Computed values

hydrogen interstitial in melt-quenched amorphous InGaZnO₄ (270 K/ps), structure 2, 168 atoms per cell, EF = EC, μ = ½E(H₂) / HSE06 (relaxed in HSE06) (remark: a learned potential made the glass; not checked against measurements) / formation energy of the most favorable site in the +1 charge state -1.16 eV / lowest formation energy over sites at charge -1, considering only hydride configurations at -1 0.48 eV